DFT results

[r²SCAN] NiZnMgO₃ in P3m1: calculated density = 5.81 g/cm^3, signed distance to the hull of all other phases (positive above) = 53 meV/atom, cohesive energy per atom = 4.61 eV per atom